First-principles data

monoclinic ZnSnO3 (C2/m, monoclinic) / DFT-PBE (remark: doubtful: it includes the strain energy of another functional's geometry) / formation energy from the elements: -1.3 eV per atom
rhombohedral NaBrF2 (R-3m, rhombohedral) / PBEsol+D3(BJ) / lowest ω_opt(Γ) (< 0 if imaginary): -72.82 1/cm